Computed values

compound; system; theory; remark; result
β-Si3N4(0001) with 6.0 OH and 6.0 NH per nm², carrying the product of O-H* + MoO2(acac)2 → O-MoO2(acac)* + Hacac; reaction MoO2(acac)* + H2 → MoHO2* + Hacac, A = 1.50 nm² per cell; ωB97M-V//r²SCAN+rVV10 with a CCSD(T) cluster correction; "not checked against measurements; the slab has a lower form"; "transition-state energy referenced to the reactants at infinite separation 1.39 eV; energy change of reaction from isolated reactants to adsorbed products 0.96 eV"
a-SiO2 (4.1 OH/nm²); "reaction [C5H9O2]* + Mo(CO)6 → [C5H9O2]Mo(CO)5* + CO at a full inhibitor layer of pivalic acid (bound by tBuCOOH + OH* → C5H9O2* + H2O; 2.8 per nm²), less one molecule per cell,, A = 1.45 nm² per cell"; r²SCAN+rVV10; "not checked against measurements; an unconfirmed saddle; one patch of a glass that a learned potential made; the slab has a lower form"; "transition-state energy referenced to the reactants at infinite separation 0.66 eV; activation energy from the adsorbed state 1.33 eV"
a-HfO2 (6.7 OH/nm²); "reaction [C4H10O3P]* + Ru(tmm)(CO)3 → [C4H10O3P]Ru(tmm)(CO)2* + CO (Ru(tmm)(CO)3 = tricarbonyl(trimethylenemethane)ruthenium) at a full inhibitor layer of butylphosphonic acid (bound by BuPO3H2 + OH* → PC4H10O3* + H2O; 3.3 per nm²), less one molecule per cell,, A = 1.19 nm² per cell"; r²SCAN+rVV10; "not checked against measurements; an unconfirmed saddle; one patch of a glass that a learned potential made"; "transition-state energy referenced to the reactants at infinite separation 1.00 eV; activation energy from the adsorbed state 1.78 eV"
clean Ru(0001) surface; "reaction Ru(C6H6)(chd) → Ru(chd)* + C6H6* (Ru(C6H6)(chd) = (benzene)(1,3-cyclohexadiene)ruthenium) at a full inhibitor layer of (dimethylamino)trimethylsilane (bound by SiMe3(NMe2) → SiC5H14N* + ½ H2; 1.9 per nm²), A = 1.57 nm² per cell"; optB88-vdW//r²SCAN+rVV10; "not checked against measurements; from a constrained structure, not a true saddle; the inhibitors move aside, over an unknown barrier; the top may be a constrained point on the way into the layer"; "transition-state energy referenced to the reactants at infinite separation 0.19 eV; change in transition-state energy on inhibition, inhibited minus uninhibited, most favourable site on each surface 2.58 eV"